The band of the Hf-O stretch of OH bonded to two Hf (mixed with the antisymmetric Hf-O stretch of O bonded to four Hf; antisymmetric Hf-O stretch of O bonded to C and two Hf; one mode per cell) at the reacting site after the step O-H* + Hf(OMe)4 → O-Hf(OMe)3* + MeOH on OH-covered monoclinic HfO₂(1̄11) (2.3 terminal OH nm⁻², 2.3 bridging OH nm⁻²) (1.3 nm² per periodic cell) was studied in GGA-PBEsol (remark: not checked against measurements; the product may have lower forms; less sure, as it couples to atoms that were held), where its infrared intensity (per cell, field normal to the surface) equals 6.1 km/mol.
an SnS-type monolayer of SnSiTe2 (Si and Te above, Sn and Te below) (in a form with the polar displacement along the diagonal, on its own relaxed lattice) was studied in r2SCAN+rVV10 (remark: not checked against measurements), where its energy relative to the polar form equals 39.55 meV per 4-atom cell.
Within optB86b-vdW, a bilayer of ZrSSe (S-Zr-Se from the bottom) on SnSe2 in AbC CaB stacking (sites lettered from the bottom, anions in capitals, strained to a common lattice) (remark: not checked against measurements; sensitive to the choice of valence shells) is found to have an energy relative to AbC AbC stacking of 75.12 meV per unit cell and an interlayer spacing between the facing atomic planes of 3.563 Å.
Ca on Ga's site next to interstitial Li in wurtzite GaN [P63mc] (charge +1, spin 1/2, about Cs symmetry, nucleus: Ca with 5 N at 2.17 to 2.88 Å and 1 Li at 2.47 Å, part of the defect, 2.17 Å from the atom with the most spin) was studied in DD-PBE0 on HSE06 geometries (remark: the isotropic part lacks core polarization), where its isotropic ⁴³Ca hyperfine coupling a equals -14.4 MHz and its axial ⁴³Ca hyperfine coupling b (A∥ = a + 2b) equals -8.76 MHz.
The etch step *ZrF2 + *O + HF(g) + HF(g) → *ZrF2-F + *O-H + HF(g) (HF splitting its H-F bond over ZrF2 and O, with a second HF as the proton's relay) on fluorinated monoclinic ZrO2(001), with 7.5 bridging F per nm² (A_cell = 1.07 nm²) was studied in r2SCAN+rVV10, where its zero-point correction to the co-adsorption energy of both molecules before reaction equals 0.16 eV and its zero-point correction to the reaction energy (from the separated reactants to the separated products) equals 0.10 eV.
The band of the antisymmetric C-H stretch of CH3 bonded to C (mixed with the C-H stretch of CH2 bonded to two C; 2 modes per cell) at the reacting site after the step O-H* + Si(nPr)Cl3 → O-Si(nPr)Cl2* + HCl on surface-hydroxylated α-Al₂O₃(0001) with bridge-bonded OH at an areal density of 15.3 nm⁻² (1.4 nm² per periodic cell) was studied in rev-vdW-DF2 (remark: such values missed their lab check in r2SCAN+rVV10; the product may have lower forms), where its harmonic wavenumber (intensity-weighted mean) equals 2978 cm-1.
Within r²SCAN, interstitial Re in amorphous TiSi (starting positions at the largest voids, after relaxation, mean over sites) (remark: a learned potential made the glass) is found to have a Bader charge of Re (at rest) of -1.18 e, a Bader volume of Re (at rest) of 20.3 Å³, a magnetic moment of Re (at rest) of 0 μB and a distance from Re to its nearest atom (at rest) of 2.42 Å.
Within r2SCAN with semicore states, an O atom (bonded to 3 In at 2.03 to 2.09 Å) in non-crystalline In₂O₃ (quenched sample no. 7, free of defects) (remark: such values missed their lab check; a learned potential made the glass; the sign means little, as η is near 1) is found to have a quadrupole coupling C_Q of ¹⁷O of 4.54 MHz.
Within RPBE on rescaled r2SCAN geometries, a substrate-free layer, 5.06 nm thick, parallel to the (110) plane of NiAl [Pm3̄m] (25-layer slab at 300 K, current in the [11̄0] direction) (remark: not checked against measurements) is found to have a ballistic conductance per width of 57.0 G₀/nm, a ballistic conductance per cross-sectional area of 0.857 ×10¹⁵ S/m², a ratio to the bulk's ballistic conductance per area of 0.860 and a ratio to the bulk's conductivity (at the same constant relaxation time) of 0.784.
single Si atom on free-standing 1H-WS₂ (monolayer), two S vacancies, one per face, at the shortest possible distance was studied in rev-vdW-DF2 on r2SCAN+rVV10 geometries (remark: r2SCAN+rVV10 missed the one such barrier measured; bonds of the sheet break open; partly strain, at r2SCAN+rVV10's lattice constant), where its barrier to pass through the sheet from where it lands equals 2.92 eV, its energy relative to the free atom (at the transition state for passing through) equals -0.80 eV and its energy relative to an adatom on the pristine sheet (at the transition state for passing through) equals 0.56 eV.
Interstitial Si in InAl7N8 [Cm] (an ordered alloy) was studied in r2SCAN with HSE06 band edges (remark: a lower state may be missing; not converged with the cell's size; the host's gap may be too narrow), where its transition level below conduction band (0/-1) equals 0.86 eV.
Within HSE, chlorine on the oxygen site adjacent to nitrogen on the oxygen site in β-Ga₂O₃ [C2/m] (charge +1, spin 1/2, on the O site with 3 Ga at a mean 1.91 Å and the O site with 3 Ga at a mean 1.87 Å, about C1 symmetry, nucleus: Ga with 1 N at 1.93 Å, 4 O at 1.93 to 2.12 Å and 1 Cl at 2.41 Å, 1.93 Å from the atom with the most spin) is found to have a quadrupole coupling eQVzz/h of ⁶⁹Ga of -30.1 MHz, a field-gradient asymmetry η of 0.29, a net spin on the atom (in its Voronoi cell) of -0.004 electrons, a net s spin on the atom (in its PAW sphere) of -0.007 electrons, a net p spin on the atom (in its PAW sphere) of -0.008 electrons and a net d spin on the atom (in its PAW sphere) of 0.005 electrons.